| crystal | case | method | remark | overall charge on the molecule by Bader partitioning [e] | intramolecular bond distance [angstrom] | maximum host-atom displacement [angstrom] | glass strain energy [eV] |
|---|---|---|---|---|---|---|---|
| densified amorphous SiO2 | one HF molecule, at one cell's lowest site, centred 2.47 Å from the nearest atom of the undisturbed glass, closest contact H to O 1.57 Å, at rest | r²SCAN+rVV10 | the glass is a bond-switching model | -0.04 | 0.963 | 0.13 | 0.12 |